First-principles data

YNbO4 (No. 4) was studied in DFT-PBEsol, where its formation energy equals -3.17 eV/atom. Mn6RuPtN2 (No. 123) was studied in DFT-PBE (remark: doubtful: it includes the strain energy of another functional's geometry), where its formation energy equals -0.36 eV/atom. ScZr2TaO8 (I-4) was studied in DFT (LDA) (remark: doubtful: it includes the strain energy of another functional's geometry), where its formation energy equals -3.86 eV/atom. ordered PbS0.5Se0.5 (No. 38) was studied in r²SCAN+rVV10 (remark: doubtful: it includes the strain energy of another functional's geometry), where its formation energy equals -0.66 eV/atom. Fe2CoPtNi4 (No. 47) was studied in DFT-PBEsol, where its formation energy equals -0.12 eV/atom. TiCo6Ge6 (P6/mmm) was studied in SevenNet-l3i5 (machine-learned potential), where its formation energy equals -0.34 eV/atom. Within PBE+U, Ni2In3V3O14 (No. 157) is found to have a formation energy of -1.65 eV/atom. TiSi3O8 (No. 10) was studied in SevenNet-l3i5 (machine-learned potential), where its formation energy equals -2.68 eV/atom. Ag3Cu3Ga2 (No. 187) was studied in MACE-MPA-0 (machine-learned potential), where its formation energy equals 0.01 eV/atom. Zr3Si3N8 (No. 174) was studied in PET-OMat-S (machine-learned potential), where its formation energy equals -1.14 eV/atom. Within MACE-MPA-0 (machine-learned potential), B2AlP3 (No. 156) is found to have a formation energy of -0.24 eV/atom. Ti4C3Si MAX phase was studied in PET-MAD-S 1.6 (machine-learned potential), where its formation energy equals -0.99 eV/atom.